First-principles data

Crystal	Case	Theory	Remark	Quadrupole coupling C_Q of ⁷¹Ga [MHz]
amorphous form of InGaZnO4	Ga atom (bonded to 4 O; 3.81 Å from the defect) at an O vacancy holding two H (charge 0; as two H on metals; the missing O was bonded to 1 Ga and 2 Zn; nearest metals Zn at 1.5 Å, Zn at 2.7 Å, Zn at 2.8 Å, Zn at 3.5 Å and Ga at 3.5 Å)	LAK on r²SCAN geometries	such values missed their lab check; a learned potential made the glass; the structure isn't a minimum in HSE06; includes a lasting rearrangement of the glass	14.3